Computed values

compound & system & method & remark & nuclear quadrupole interaction constant C_Q(¹¹⁵In) [MHz] & quadrupole asymmetry parameter η \\
\hline
amorphous InGaZnO₄ with a low mass density of 5.24 g cm⁻³ & In atom (bonded to 6 O; 2.73 Å from the defect) at interstitial H (charge -1; as a hydroxyl; nearest metals Zn at 2.7 Å, In at 2.7 Å, Ga at 3.0 Å, Ga at 3.1 Å and In at 3.2 Å) & r2SCAN meta-GGA & such values missed their lab check, which had only other elements; a learned potential made the glass; metals trap two of the electrons, and in HSE06 such forms are almost never as stable as charge +1; includes a lasting rearrangement of the glass & 292 & 0.48 \\